- monoclinic Al3Pt2La in C2/m: r2SCAN formation energy from the elements -1.10 eV per atom
- monoclinic Bi8Al15OsAs8 in C2: r2SCAN+rVV10 formation energy from the elements -0.14 eV per atom